First-principles data

Formula	Symmetry	Case	experiment	Method	Remark	E$_f$ [eV atom⁻¹]
intermetallic Re$_2$Co$_4$TlGa	R$\bar{3}$m, no. 166	-	-	PET-OMat-S (machine-learned potential)	not the ground state	0.35
Ba2ZrTiO6	Amm2	-	-	TPSS	doubtful: it includes the strain energy of another functional's geometry	-3.24
intermetallic FeCo$_3$PtNi$_3$	P$\bar{4}$m2, no. 115	-	-	GGA-PBEsol	-	-0.04
KLaBiTaO$_6$	P4mm, no. 99	-	-	GGA-PBE	doubtful: it includes the strain energy of another functional's geometry	-2.41
phenacite-type germanium(IV) nitride	-	P63/m starting geometry	Ge3N4 (phase not stated): formation enthalpy -63 kJ/mol	WC	doubtful: it includes the strain energy of another functional's geometry	-0.15
SbGa3PAs3	Pm	-	-	PBE+SOC	doubtful: it includes the strain energy of another functional's geometry	-0.10
ordered Hf$_{0.8}$Zr$_{0.2}$Se$_{1.8}$Te$_{0.2}$	P3m1, no. 156	-	-	PBE+rVV10L	doubtful: it includes the strain energy of another functional's geometry	-1.27
BaSc$_2$ZrO$_6$ (barium scandium zirconium oxide)	I$\bar{4}$2m, no. 121	-	-	GGA-PBEsol	-	-3.28
In5AlN6	P31m	-	-	vdW-DF-cx	doubtful: it includes the strain energy of another functional's geometry	-0.38
CuO (copper(II) oxide)	Cmce, no. 64	-	CuO (C2/c): formation enthalpy -157 kJ/mol, or -0.814 eV/atom (298 K)	LDA	doubtful: it includes the strain energy of another functional's geometry	-0.60
intermetallic Fe$_8$Co$_5$Ni$_3$	P2/m, no. 10	-	-	GGA-PBE	-	-0.01
ordered In$_{0.6}$Al$_{0.4}$Sb	C2, no. 5	-	-	MACE-MPA-0 (machine-learned potential)	-	-0.14
ordered Sc$_{0.5}$In$_{0.5}$N	P4/mmm, no. 123	-	-	GGA-PBEsol	-	-0.89
intermetallic BaLaAu$_{10}$	Pmmm, no. 47	-	-	GGA-PBEsol	-	-0.32
TaWCN	R3m, no. 160	-	-	GGA-PBE	doubtful: it includes the strain energy of another functional's geometry	-0.33
beta-quartz GeO2	P6222	-	GeO2 (amorphous): formation enthalpy -128.4 kcal/mol (298 K)	SevenNet-l3i5 (machine-learned potential)	-	-1.56
Hf$_2$Nb$_3$C$_5$ (hafnium niobium carbide)	R$\bar{3}$m, no. 166	-	-	GGA-PBEsol	-	-0.82
AgCuGa$_2$O$_4$ (silver copper gallium oxide)	P$\bar{6}$m2, no. 187	-	-	r²SCAN	doubtful: it includes the strain energy of another functional's geometry	-1.49
CuIn2Al3O8	Cm	-	-	LDA	doubtful: it includes the strain energy of another functional's geometry	-2.45
ordered Sb$_2$Se$_{0.5}$S$_{0.5}$	Pc, no. 7	-	-	r²SCAN	doubtful: it includes the strain energy of another functional's geometry	0.05
AgNaBeF4	P63	-	-	r²SCAN	-	-2.65
MnFePtPd	Pmmm	-	-	GGA-PBEsol	-	-0.19
intermetallic MnFePtNi	Pmmm, no. 47	-	-	GGA-PBE	-	-0.14
Cs2RbI3	I4/mmm	-	-	GGA-PBE	-	-1.65